First-principles data

The reaction Ru(EtCp)2 → C14H17Ru* + H* (by C-H scission; Ru(EtCp)2 = bis(ethylcyclopentadienyl)ruthenium) at a full inhibitor layer of butanethiol (bound by BuSH + OH* → C4H9S* + H2O; 5.7 per nm²), less one molecule per cell, on native oxide of Co metal (wurtzite CoO(0001) model, 5.7 bridging OH groups per nm²) (slab cell with a surface area of 1.40 nm²) was studied in rev-vdW-DF2//r2SCAN+rVV10 (remark: not checked against measurements; from a constrained structure, not a true saddle; this method nearly closes the oxide's gap), where its TS energy relative to separated reactants equals 2.82 eV, its energy barrier with respect to the adsorbed state equals 3.34 eV and its change in transition-state energy on inhibition, inhibited minus uninhibited, most favourable site on each surface equals 2.61 eV.
Within rev-vdW-DF2//r2SCAN+rVV10, the reaction [C4H9S]* + Ru(EtCp)2 → EtCp* + [C4H9S]Ru(EtCp) (Ru(EtCp)2 = bis(ethylcyclopentadienyl)ruthenium) at a full inhibitor layer of butanethiol (bound by BuSH + OH* → C4H9S* + H2O; 3.3 per nm²), less one molecule per cell, on a-HfO2 slab with 6.7 surface OH per nm² (slab cell with a surface area of 1.19 nm²) (remark: not checked against measurements; a lower path may exist; from a constrained structure, not a true saddle; one patch of a glass that a learned potential made; the constraint may raise the top; the true top may be higher) is found to have a TS energy relative to separated reactants of 3.01 eV and an energy barrier with respect to the adsorbed state of 4.01 eV.